Calculated properties

We ran r2SCAN on RuSi (space group Pm-3m) (under a constant hydrostatic pressure of 8 GPa, in shear on (110) along [001], other stresses relaxed, stress and strain counted from the hydrostatic state) (remark: past the first instability in r2SCAN) and found that its minimum eigenvalue of the acoustic tensor at 14% shear strain is 73.6 GPa and its minimum eigenvalue of the acoustic tensor at 24.5% shear strain is 26.0 GPa.
When an O atom (bonded to 3 In and 1 Zn; 3.31 Å from the defect) at an O vacancy holding one H (charge -1; as H on metal; the missing O was bonded to 2 In and 1 Ga; nearest metals In at 1.9 Å, Ga at 1.9 Å, In at 2.4 Å, Zn at 2.6 Å and Zn at 3.3 Å) in amorphous mixed oxide of indium, gallium and zinc in the atomic proportions 2:1:3 is calculated with LAK on r2SCAN geometries (remark: such values missed their lab check; a learned potential made the glass; it may ionize in a larger cell; metals trap two of the electrons, and in HSE06 such forms are almost never as stable as charge +1), the ¹⁷O quadrupolar coupling constant C_Q is 2.20 MHz.
When an F atom (bonded to B, and to Mg of the surface; one of 2 alike) of intact adsorbed BF3 on clean (100) surface of MgO (adsorption density 0.71 nm⁻²) is calculated with PBEsol ΔSCF on r2SCAN+rVV10 geometries (remark: its lab check passed, but had no case like this), the binding energy Eb of the fluorine 1s level with respect to the vacuum level of the surface without adsorbates (calibrated to one measured line) is 691.00 eV.
We ran r2SCAN on HSE06 geometries on a defect pair of substitutional Ga on the Al site and substitutional Ga on the Al site in α-aluminum oxide (space group R-3c) (charge -1, spin 1/2, about C1 symmetry, nucleus: Ga with 6 O at 1.86 to 2.12 Å, part of the defect, 2.85 Å from the atom with the most spin) (remark: this charge is never the stable one; the isotropic part lacks core polarization; in a test radical the isotropic part was over 25% off the all-electron value) and found that its gallium-69 contact hyperfine constant is 55.6 MHz and its anisotropic part (A∥ − a_iso)/2 of the ⁶⁹Ga hyperfine interaction is -0.19 MHz.
When Ti on Ga's site in CuAu-I ordered InGaAs2 (space group P-4m2) (net spin 0 μB at charge +1 and 1 μB at charge 0) is calculated with DD-r2SCAN (remark: such values missed their lab check), the E(q = +1, Req of q = 0) − E(q = +1, Req of q = +1) is 0.14 eV, the Huang–Rhys factor in charge state +1, starting from the geometry of charge state 0 is 6.5, the effective vibrational energy ħΩ of the charge +1 state along the +1/0 configuration coordinate is 21 meV, the E(q = 0, Req of q = +1) − E(q = 0, Req of q = 0) is 0.14 eV, the Huang–Rhys factor in charge state 0, starting from the geometry of charge state +1 is 6.6 and the effective vibrational energy ħΩ of the charge 0 state along the +1/0 configuration coordinate is 20 meV.
We ran binary-encounter-Bethe (BEB) theory on G0W0 levels//ωB97X-D3(BJ) on gaseous GeS2 (name: germanium disulfide) (remark: this method missed its lab check) and found that its peak total electron-impact ionisation cross-section is 11.1 Å².
We ran optB88-vdW on rev-vdW-DF2 geometries on an ordered monolayer of the alcohol C18H38O (R-OH → RO* + ½ H2, R = octadecyl) on clean Ta(110) single-crystal surface (4.35 molecules per square nanometre, with 1 in the computational cell) (remark: not checked against measurements; noisy by about 0.05 eV) and found that its bare-substrate work function is 4.99 eV.
We ran binary-encounter-Bethe (BEB) theory on G0W0 levels//ωB97X-D3(BJ) on gaseous Zr(NMe2)3 (name: tris(dimethylamido)zirconium) (remark: not checked against measurements) and found that its electron-impact TICS at 8 eV is 0.882 Å², its electron-impact TICS at 10 eV is 2.39 Å², its electron-impact TICS at 12 eV is 4.16 Å², its electron-impact TICS at 15 eV is 7.38 Å², its electron-impact TICS at 20 eV is 14.4 Å² and its electron-impact TICS at 30 eV is 24.0 Å².
We ran PBEsol ΔSCF on r2SCAN+rVV10 geometries on a Ru atom (in O4Ru; bonded to 4 O) of reacted RuO4 (inserted into a surface bond) on dimerized Ge(100) (2×1) with a monolayer of Cl, one on each dimer atom (adsorption density 0.78 nm⁻²) (remark: not checked against measurements; other products may be lower; less sure, as electrons probably drifted into a level that the hole pulls down; less sure for a transition metal in a compound) and found that its Ru 3d5/2 chemical shift referenced to the ruthenium atom bonded to 4 O in the free RuO4 molecule is -7.01 eV.
When SiMe3Cl adsorbed on bare 4H-SiC(11-20) (intact molecule, surface coverage 0.93 nm^-2) is calculated with r2SCAN+rVV10 (remark: at best metastable, as a reacted form is lower in r2SCAN+rVV10), the Q_Bader(adsorbate), net is 0.01 e and the vacuum energy level shift on adsorption is -1.41 eV.
We ran r2SCAN-D4//rev-vdW-DF2 on solid Mg(C13H19N2)2 (C13H19N2 has SMILES CC(C)N=c1cccccc1[N-]C(C)C) (P21/c molecular crystal with 4 formula units in the primitive unit cell) (remark: the same calculation in rev-vdW-DF2 missed its lab check on differences between like compounds) and found that its static sublimation energy without vibrational contributions is 153.2 kJ/mol, its enthalpy of sublimation at 298 K, estimated as the static sublimation energy minus 2RT is 148.3 kJ/mol and its D4 dispersion contribution to the static sublimation energy is 104.8 kJ/mol.
We ran r2SCAN+rVV10//rev-vdW-DF2 on the CHCHCHC* → CHCHCC* + H* step on the (001) face of Al/Cu-terminated η2-CuAl, indexed with b < c < a (remark: the same calculation in rev-vdW-DF2 missed its lab check) and found that its Ea from the adsorbed reactant is 1.72 eV.
We ran r2SCAN on V substituting for Pt at the unstable stacking fault for 1/6[11-2] slip on (111) in platinum (space group Fm-3m) and found that its local magnetic moment on V in the bulk-like region away from the fault is 0.83 Bohr magnetons.
We ran optB88-vdW//rev-vdW-DF2 on Co(iPr-amd)2 adsorbed on Co/Si-terminated CoSi(100) precovered with 14.1 Si per nm² (1.56 nm² cell, iPr-amd: N,N'-diisopropylacetamidinate) (remark: the same calculation in rev-vdW-DF2 missed its lab check on clean surfaces; close to its periodic image, so may depend on the cell's size; the clean surface was searched harder than the layer; it binds differently on the clean surface) and found that its adsorption energy penalty vs. the clean surface (positive = weaker binding) is 1.86 eV.
We ran r2SCAN on an O atom (bonded to 3 In and 1 Zn; 2.91 Å from the defect) at an O vacancy holding one H (charge -1; as H on metal; the missing O was bonded to 2 In and 2 Zn; nearest metals Zn at 1.9 Å, In at 2.2 Å, In at 2.3 Å, Zn at 2.3 Å and Zn at 3.0 Å) in amorphous In-Ga-Zn oxide (In:Ga:Zn = 3:1:1) (remark: such values missed their lab check; a learned potential made the glass; it may ionize in a larger cell; metals trap two of the electrons, and in HSE06 such forms are almost never as stable as charge +1) and found that its ¹⁷O quadrupolar coupling constant C_Q is 2.33 MHz and its asymmetry ηQ of the quadrupole coupling tensor is 0.69.
When the reaction O-InMe2* + H2O → O-InMe(OH)* + CH4 (co-reactant's ligand exchange; following O-H* + InMe3 → O-InMe2* + CH4; the grafted In is bonded to one O and one OH of the surface) on hydroxylated monoclinic HfO2(-111), with 2.3 terminal OH and 2.3 bridging OH per nm² (slab area 1.31 nm² per cell) is calculated with r2SCAN+rVV10 (remark: not checked against measurements), the adsorption energy prior to reaction (negative values indicate binding) is -1.42 eV, the reaction energy after byproduct desorption, relative to the separated reactants is -1.68 eV, the reaction energy ΔEr before product desorption, referenced to the separated reactants is -1.99 eV and the E_des of the gas-phase product is 0.30 eV.